First-principles data

Crystal & Method & Formation energy referenced to the atom in crystalline Si and the host in the same charge state [eV] & Energy change ΔE of the diffusion jump [eV] & Migration barrier [eV] \\
\hline
hydrogen diffusion via the Si⁰–Si²⁺–O pathway at the SiO₂/Si(001) interface (model B, entry 20, d(Si–Si) = 2.36 Å, ∠Si–O–Si = 142°, charge q = +1) & HSE06 & -1.44 & 0.07 & 1.63 \\